crystal	space group	theory	magnetic moment [Bohr magnetons per atom]
As₄Ga₂SnZn	I-42m, no. 121	r2SCAN meta-GGA	0.0